1. Ca(AsF6)(BF4) [Pnma]: DFT-r2SCAN electron effective mass 1.30 m_e